- PdCaO3 in #63: r2SCAN hole effective mass (harmonic mean over directions) 2.159 m₀
- MgSiO3 post-perovskite in Cmcm, +2% uniaxial strain along [010]: RS-DDH calculated Eg 8.09 eV; vs lab value: unstrained MgSiO3 (enstatite, Pbca): band gap = 8.8 eV (300 K, normal-incidence specular reflectance)
- AgMgCa in #107: r2SCAN formation energy from the elements -0.18 eV/atom
- Ru3PtAl4 in Pmmm: r2SCAN crystal density 9.370 g cm⁻³, mean nearest-neighbor separation 2.559 Å, a-axis length 3.038 Å, lattice parameter b 4.199 Å, lattice parameter c 8.421 Å, mean distance between the platinum site and the 14 closest atoms 2.774 Å